DFT results

Calculations on the Br interstitial in Ti5Si3 in P63/mcm, No. 193 (energetically preferred site, Br with 6 neighboring Ti) with r2SCAN yield an energy quantum of the softest of the three localised bromine vibrations with the host held fixed of 27 meV, an energy quantum of the second-highest of the three localised bromine vibrations with the host held fixed of 28 meV and a highest of the three localised-mode energies of bromine (frozen host) of 28 meV.
With r2SCAN, we obtain for the Br interstitial in Al in Fm-3m, No. 225 (energetically preferred site, Br with 4 neighboring Al) an energy quantum of the softest of the three localised bromine vibrations with the host held fixed of 24 meV, an energy quantum of the second-highest of the three localised bromine vibrations with the host held fixed of 24 meV and a highest of the three localised-mode energies of bromine (frozen host) of 24 meV.
With r2SCAN, we obtain for the Br interstitial in TiSi in Pnma, No. 62 (other low-energy position, Br in place of a host Si pushed off-site, Br neighbors Ti ×5 and Si ×2, Br offset 0.59 Å from the nearest regular Si lattice site) an energy quantum of the softest of the three localised bromine vibrations with the host held fixed of 23 meV, an energy quantum of the second-highest of the three localised bromine vibrations with the host held fixed of 25 meV and a highest of the three localised-mode energies of bromine (frozen host) of 29 meV.